Computed values

PBEsol+SOC + Landauer transport predicts that Cu at the Σ5 (310)[001] symmetric tilt grain boundary in bcc W (substituting for W, 6.3 solute atoms per nm²) (remark: the same calculation in r2SCAN missed its lab check on pure metals' clean boundaries; the solute changed the boundary's structure; the functionals differ widely on the added resistance; may not be converged) has a specific resistance added to the clean boundary's of 0.070 fΩ m², a specific resistance of 1.31 fΩ m², a mean electron reflection probability of 51.3 % and a Landauer conductance per area of 0.3927 ×10¹⁵ S/m².